When orthorhombic AgCl2Cs is calculated with r²SCAN, the ΔEf is -1.46 eV atom⁻¹.
When RbCr5Te8 (space group C2/m) is calculated with r²SCAN, the ΔEf is -0.58 eV atom⁻¹.
We ran r²SCAN+U on F5FePd (space group C2) and found that its ΔEf is -2.08 eV atom⁻¹.
We ran r²SCAN on La2Pt2In (space group P4/mbm) and found that its ΔEf is -1.16 eV atom⁻¹.
We ran r²SCAN+rVV10 on BrFeLa (space group P-3m1) and found that its ΔEf is -0.89 eV atom⁻¹.
When LiWN2 (space group P63/mmc) (no spin) is calculated with r²SCAN, the ΔEf is -0.69 eV atom⁻¹.
When Cs2Cr2Cl5F (space group C2) is calculated with r²SCAN+U+rVV10, the ΔEf is -1.97 eV atom⁻¹.
We ran r²SCAN on KBiTi2O6 (space group Amm2) and found that its ΔEf is -2.67 eV atom⁻¹.